According to PBEsol, with HSE06's band energies, B1 C1 P1 Si1 (space group P3m1, trigonal) (carriers: electrons) has a share of electron resistivity from LA and TA phonon scattering (nearest 5%) of 35 % and an n-type density-of-states effective mass from HSE06 bands of 0.58 mₑ.
At the PBEsol, with HSE06's band energies level, TbBiO3 (space group R3c) shows a share of electron resistivity from LA and TA phonon scattering (nearest 5%) of 30 %, an electron momentum scattering time of 10 fs, a mobility of electrons along the most favourable axis, calculated with full matrix elements of 25 cm2/V·s, a magnitude of the Seebeck coefficient at an electron concentration of 10¹⁸ cm⁻³ in that model of 500 uV/K, an n-type density-of-states effective mass from HSE06 bands of 1.47 mₑ and a basal-plane electron mobility (tetragonal, trigonal or hexagonal crystal) of 22 cm2/V·s.
According to PBEsol, with HSE06's band energies, chalcopyrite-type BeSiP2 (carriers: electrons) has a share of electron resistivity from LA and TA phonon scattering (nearest 5%) of 35 % and an n-type density-of-states effective mass from HSE06 bands of 0.84 mₑ.
According to PBEsol, with HSE06's band energies, BaSrB4C4 (space group I422) (carriers: electrons) has a share of electron resistivity from LA and TA phonon scattering (nearest 5%) of 10 % and an n-type density-of-states effective mass from HSE06 bands of 1.15 mₑ.
According to PBEsol, with HSE06's band energies, Al1 C1 N1 Si1 (space group P3m1, trigonal) (carriers: electrons) has a share of electron resistivity from LA and TA phonon scattering (nearest 5%) of 40 % and an n-type density-of-states effective mass from HSE06 bands of 0.76 mₑ.
According to PBEsol, with HSE06's band energies, ordered AgIn0.5Al0.5Se2 (space group I-4, tetragonal) (carriers: electrons) has a share of electron resistivity from LA and TA phonon scattering (nearest 5%) of 0.00 % and an n-type density-of-states effective mass from HSE06 bands of 0.14 mₑ.
According to PBEsol, with HSE06's band energies, Al1 Ge1 Se3 (space group R-3, rhombohedral) (carriers: electrons) has a share of electron resistivity from LA and TA phonon scattering (nearest 5%) of 5 % and an n-type density-of-states effective mass from HSE06 bands of 0.18 mₑ.
According to PBEsol, with HSE06's band energies, 2H-aluminum monophosphide (carriers: electrons) has a share of electron resistivity from LA and TA phonon scattering (nearest 5%) of 40 %, an n-type density-of-states effective mass from HSE06 bands of 1.05 mₑ and a conduction-band valley factor of 5.8.